Simulation summary

gaseous CHF2CF2CH2F, name: 1,1,2,2,3-pentafluoropropane
functional: r2SCAN-D4//ωB97X-D3(BJ)
remark: this method's mean absolute error is over its lab check's limit
vertical ionization energy: 11.53 eV